Calculated properties

When a Ga atom (bonded to 4 O; 2.76 Å from the defect) at an O vacancy (charge +2; the missing O was bonded to 3 Ga; nearest metals Ga at 1.7 Å, Ga at 2.0 Å, Ga at 2.8 Å, Ga at 3.3 Å and Ga at 3.3 Å) in amorphous Ga2O3 is calculated with r2SCAN (remark: such values missed their lab check; a learned potential made the glass; includes a lasting rearrangement of the glass), the NQCC C_Q for Ga-71 is 22.6 MHz and the EFG asymmetry parameter η is 0.78.